| Compound | System | Functional | Hole eff. mass (directional harmonic avg.) [m_e] |
|---|---|---|---|
| pyrochlore Ca₂Ta₂O₇ | +1% uniaxial strain along [110] | MVS | 1.718 |